{"formula": "Rb7NaZn2O6", "sg": "P-1, No. 2", "xc": "r2SCAN+rVV10 with independent particles and HSE06's gap, at long wavelengths", "long-wavelength birefringence in the independent-particle approximation": 0.050, "zero-frequency IPA refractive index n(0)": 1.75}
{"formula": "Hf2PdH2", "sg": "I4/mmm, No. 139", "case": "compare: mixture", "xc": "DFT (PBE)", "equilibrium volume V_0 (GGA-PBE) [Å³/atom]": 12.68, "GGA-PBE formation energy E_form [eV per atom]": -0.518}
{"formula": "RbNi2Se3", "sg": "R-3m, No. 166", "xc": "DFT (r2SCAN)", "static ε_r": 15}
{"formula": "LuPtZn", "sg": "Pnma, No. 62", "case": "wavelength: 633, thickness: 10", "xc": "DFT (PBEsol)", "b*": 4, "CIELAB chroma": 4, "solar absorption efficiency of a flat surface [%]": 39, "luminous transmittance in daylight (10 nm film) [%]": 28, "width of the hyperbolic energy window [eV]": 0.00, "reflectance difference between polarizations at 633 nm [points]": 26}
{"formula": "Ti4In2CN", "sg": "P-3m1, No. 164", "xc": "phonons alone in r2SCAN, at 300 K", "electron MFP at 300 K from r²SCAN [nm]": 10.9}
{"formula": "LaIO4", "sg": "Pc, No. 7", "xc": "r2SCAN+D4", "remark": "without LO-TO splitting", "highest-frequency Γ mode without LO–TO splitting [cm^-1]": 811}
{"formula": "HoCoSi2", "sg": "Cmcm, No. 63", "xc": "DFT (r2SCAN)", "ρ_calc [g/cm^3]": 7.33, "decomposition energy (negative if stable) [meV/atom]": -2, "density of states at the Fermi level [per eV per atom]": 0.44}
{"formula": "ScBe", "sg": "Pm-3m, No. 221", "xc": "DFT (r2SCAN)", "theoretical energy gap [eV]": 0.0}
{"formula": "SrMgSbH", "sg": "P3m1, No. 156", "xc": "DFT (r2SCAN)", "remark": "without LO-TO splitting", "highest-frequency Γ mode without LO–TO splitting [cm^-1]": 1074}
{"formula": "Na2PdO3", "sg": "C2/m", "case": "temperature: 300", "xc": "Boltzmann equation in PET-MAD (on a structure that the potential relaxed and DFT didn't)", "mean phonon thermal conductivity κ_ph at 300 K from the Peierls-Boltzmann equation with a learned interatomic potential [W m⁻¹ K⁻¹]": 11.30, "κ_ph at 300 K along the most thermally conductive direction, from the BTE using a machine learning potential (MLP) [W m⁻¹ K⁻¹]": 15.60, "κ_L along the lowest-κ direction at 300 K (MLIP, BTE) [W m⁻¹ K⁻¹]": 6.40, "κ_L,max/κ_L,min at 300 K (MLIP, BTE)": 2.45, "Tr(κ_L)/3 of the isotope-pure crystal at 300 K from the phonon Boltzmann equation with an ML interatomic potential [W m⁻¹ K⁻¹]": 11.50, "avg. phonon linewidth/frequency (300 K, BTE, ML potential) [%]": 1.0}
{"formula": "LaIrSe", "sg": "P4/nmm, No. 129", "xc": "DFT (r2SCAN)", "formation energy from the elements [eV per atom]": -1.1}
{"formula": "HgScO2F", "sg": "Pmmm", "xc": "hybrid DFT (HSE06)", "net spin moment [μ_B/atom]": 0.0}
{"formula": "calcium hydroxide bromide", "sg": "C2/m, No. 12", "xc": "r2SCAN+rVV10", "formation energy from the elements [eV per atom]": -2.2}
{"formula": "K3Ag3Bi2", "sg": "R-3m, No. 166", "xc": "r2SCAN+rVV10", "cell volume per atom [Å³/atom]": 31}
{"formula": "HoCu3S3", "sg": "R-3, No. 148", "xc": "r2SCAN+rVV10", "cell volume per atom [Å³/atom]": 17}
{"formula": "Ba3Pb5S8", "sg": "R3m, No. 160", "xc": "r2SCAN+rVV10", "ρ_calc [g/cm^3]": 6.13, "energy of cohesion [eV per atom]": 4.25}